Calculated properties

DFT-r2SCAN run on tetragonal NbPt3 (space group No. 139) finished: phonon-limited in-plane resistivity ρ_ab at 300 K = 17.18 μΩ cm, phonon contribution to the c-axis resistivity at 300 K = 15.00 μΩ cm, dimensionless electron–phonon coupling λ_el-ph = 0.316, electronic mean free path at T = 300 K = 8.601 nm
HSE06+BSE run on rhombohedral CsMgH3 (space group No. 166) finished: n at 589 nm including e–h interaction = 2.112
DFT-HSE06 run on hcp Cd (space group P63/mmc), -2.25% uniaxial strain along [11-20], other dimensions held (remark: doubtful) finished: Fermi velocity averaged over the Fermi surface = 12.84 10⁵ m/s
DFT-PBEsol run on triclinic RbScTeSe (space group No. 1) finished: V/N = 29.7 Å³ per atom